First-principles data

With GGA-PBE, we obtain for Co$_{12}$MoNbTa$_2$ [Imm2] an energy of mixing from TaNbCo6 and TaMoCo6 in the P-6m2 structure of -1.443 meV/atom.